crystal, symmetry, system, method, remark, result, experiment
MoCoCu2, Amm2, -, GGA-PBE, -, DOS near E_F (about ±0.2 eV) 0.866 states/eV per atom; spin polarization ratio near the Fermi energy -19.81 %; largest local magnetic moment (spin contribution) 0.566 μ_B, -
ordered W0.5Mo0.5, Cmmm, "(100) biaxial strain, ε = -1%", GGA-PBE, -, DOS near E_F (about ±0.2 eV) 0.528 states/eV per atom; energy relative to the unstrained structure 5.720 meV atom⁻¹; mean biaxial stress (tension positive) -5.695 GPa, -
CoCuSi4, R-3m, at 2 GPa, GGA-PBE, -, DOS near E_F (about ±0.2 eV) 0.269 states/eV per atom, -
FeNbS4, P-6m2, -, LDA, -, DOS near E_F (about ±0.2 eV) 0.694 states/eV per atom; spin polarization ratio near the Fermi energy -11.32 %; largest local magnetic moment (spin contribution) 1.182 μ_B, -
NiSc, Pm-3m, "(001) biaxial strain, ε = +1.5%", LDA, "doubtful: the k-mesh, or the interpolation on it, may be too coarse", DOS near E_F (about ±0.2 eV) 0.635 states/eV per atom, -
CoMoSi, P-62m, at 3 GPa, GGA-PBEsol, -, DOS near E_F (about ±0.2 eV) 1.027 states/eV per atom, -
NaBiNb2O6, P4mm, -, GGA-PBE, -, DOS near E_F (about ±0.2 eV) 0.441 states/eV per atom, -
Si2CGe, R3m, "+1.5% strain along the [11-20] axis, no transverse cell relaxation", revPBE, -, DOS near E_F (about ±0.2 eV) 0.200 states/eV per atom, -
TaVWN3, Amm2, -, optB86b-vdW, -, DOS near E_F (about ±0.2 eV) 0.418 states/eV per atom, -
Pd6GeSi2, P-6, "+2% strain along the [0001] axis, no transverse cell relaxation", GGA-PBE, "doubtful: the k-mesh, or the interpolation on it, may be too coarse", DOS near E_F (about ±0.2 eV) 0.227 states/eV per atom, -
Mn3GaN, Pm-3m, "(001) biaxial strain, ε = +0.8%", r²SCAN, -, DOS near E_F (about ±0.2 eV) 0.649 states/eV per atom; spin polarization ratio near the Fermi energy -36.76 %; largest local magnetic moment (spin contribution) 2.916 μ_B, "unstrained Mn3GaN (cubic, Pm-3m): ordered moment = 2.34 μB (for Mn, 4.2 K)"
MgGa2P2, R-3m, at the lattice parameters of MgGa2As2, WC, -, DOS near E_F (about ±0.2 eV) 0.098 states/eV per atom, -